Calculated properties

NiCu (Pm-3m); DFT-r2SCAN; density of states N(E) averaged over approximately E$_F$ ± 0.2 eV: 1.361 states/eV per atom; average Fermi velocity: 2.095 10⁵ m/s; near-E$_F$ spin polarization: -71.71 %; maximum site-projected spin moment: 0.245 μB
Ni-Cu-Al compound Ni$_5$CuAl$_4$ (P4/mmm); DFT-r2SCAN; density of states N(E) averaged over approximately E$_F$ ± 0.2 eV: 0.447 states/eV per atom
Ta-V-Mo compound TaVMo$_2$ (C2/m); WC; density of states N(E) averaged over approximately E$_F$ ± 0.2 eV: 0.835 states/eV per atom; average Fermi velocity: 5.326 10⁵ m/s
La$_3$MnSb (lanthanum manganese antimonide) (P4mm); SCAN; density of states N(E) averaged over approximately E$_F$ ± 0.2 eV: 0.648 states/eV per atom
Ir-Pd-Cd compound Ir$_2$PdCd$_3$ (Cmmm); DFT-PBEsol; density of states N(E) averaged over approximately E$_F$ ± 0.2 eV: 0.550 states/eV per atom
V-W compound VW (Cmmm); MS-PBEl; density of states N(E) averaged over approximately E$_F$ ± 0.2 eV: 0.918 states/eV per atom; average Fermi velocity: 4.990 10⁵ m/s
Hf$_3$VN$_4$ (hafnium vanadium nitride) (Pmm2); r2SCAN+rVV10; density of states N(E) averaged over approximately E$_F$ ± 0.2 eV: 0.444 states/eV per atom
Ti3RuCN3 (R3m), on the lattice of Ti3NbCN3; DFT (LDA); density of states N(E) averaged over approximately E$_F$ ± 0.2 eV: 0.508 states/eV per atom